First-principles data

[r2SCAN+rVV10] bulk polar (Pca21) HfO2, stress-free (remark: not checked against measurements): spontaneous polarization normal to (111) (counted from cubic fluorite) = 32.0 μC/cm²